PBEsol on HSE06 geometries predicts that Al on Zr's site in monoclinic ZrO2 [P21/c] (charge 0, spin 1/2, about C1 symmetry, nucleus: Zr with 7 O at 2.04 to 2.30 Å, 4.77 Å from the atom with the most spin) (remark: a lower, rearranged state exists) has a quadrupole coupling eQVzz/h of ⁹¹Zr of -27.9 MHz and a net spin on the atom (in its Voronoi cell) of 0.001 electrons.